Calculated properties

CsCrZrF$_{7}$ (space group Amm2) was studied in r²SCAN+U, where its magnetization M equals 0.00 μB/atom.
Within r²SCAN+U, MnPaF$_{6}$ (space group Fm$\bar{3}$m) is found to have a formation energy of -3.67 eV per atom.
UNpAlB$_{6}$ (space group Pbam) was studied in r2SCAN meta-GGA, where its formation energy equals -0.49 eV per atom.
LiMnVO$_{4}$ (space group Imma) was studied in r²SCAN+rVV10, where its crystallographic density D$_{x}$ equals 4.10 g/cm^3, its E$_{hull}$ (compound itself excluded from the hull) equals -8 meV atom⁻¹ and its E$_{coh}$ per atom equals 5.53 eV per atom.
Within r²SCAN+U, CsMnAlF$_{6}$ (space group Imma) is found to have a crystallographic density D$_{x}$ of 4.00 g/cm^3 and an E$_{hull}$ (compound itself excluded from the hull) of -35 meV atom⁻¹.
Within a study of an altermagnet's splitting in HSE06 (with r²SCAN's k-mesh correction), NaMn2CuAs2 (space group I41md) (remark: from a coarse k-mesh) is found to have an average altermagnetic splitting ⟨ΔE⟩ from HSE06 of 0.149 eV.
Within BEEF-vdW against the same mixture, Ti5As6 (space group P-31m) (compare: mixture) is found to have a reaction energy for formation from competing phases with the BEEF-vdW functional of 50 meV atom⁻¹.
Within r2SCAN meta-GGA, AlAuRb$_{2}$As$_{2}$ (space group P4$_{2}$/m) is found to have a magnetization M of 0.00 μB/atom.
Within r2SCAN meta-GGA, Hf$_{2}$VCo$_{4}$NiB$_{2}$ (space group P4/mbm) is found to have a magnetization M of 0.43 μB/atom.
TaNiPt (space group Ama2) was studied in r2SCAN meta-GGA, where its volume equals 14.6 Å³ per atom.
CaAcV$_{2}$O$_{6}$ (space group Pmn2$_{1}$) was studied in r2SCAN meta-GGA, where its crystallographic density D$_{x}$ equals 6.62 g/cm^3, its E$_{hull}$ (compound itself excluded from the hull) equals -6 meV atom⁻¹, its E$_{coh}$ per atom equals 6.36 eV per atom and its N(E$_{F}$) equals 0.18 per eV per atom.
CsPaS$_{3}$ (space group Pnma) was studied in HSE06 hybrid DFT, where its calculated minimum direct energy gap equals 2.82 eV.
ZrNCl (space group R-3m) was studied in r²SCAN+rVV10, where its crystallographic density D$_{x}$ equals 4.50 g/cm^3, its E$_{hull}$ (compound itself excluded from the hull) equals -194 meV atom⁻¹ and its E$_{coh}$ per atom equals 6.22 eV per atom.
Within DFT (PBE), NaV$_{2}$H$_{7}$ (space group Cmcm) is found to have a volume of 6.9 Å³ per atom.
Within r²SCAN+rVV10, Li3NbS4 (space group P-43m) is found to have a volume of 26.9 Å³ per atom.
I3Cl (space group P-1) was studied in HSE06 hybrid DFT, where its calculated E$_{gap}$ equals 1.88 eV.